Formula	Case	Theory	Remark	Result
Cl-covered Si(001)-2×1	neutral Ge atom on Si's site, 2.36 nm² cell	ωB97M-V//r²SCAN+rVV10	r2SCAN+rVV10 missed its lab check	sixth-layer segregation energy, referenced to the ninth layer, negative if favourable 0.00 eV
individual Mn atom on the (100) surface of Cu	-	transition-state theory on RPBE with r²SCAN+rVV10's prefactor	the same calculation in r2SCAN+rVV10 missed its lab check on barriers; the prefactor is assumed, and may be tenfold off	rate per path of the adatom exchange mechanism with a surface-layer atom at 25 °C 1.1 s⁻¹; rate per path of the adatom exchange mechanism with a surface-layer atom at 100 °C 360 s⁻¹; rate per path of the adatom exchange mechanism with a surface-layer atom at 250 °C 260000 s⁻¹; rate per path of the adatom exchange mechanism with a surface-layer atom at 400 °C 9.9e+06 s⁻¹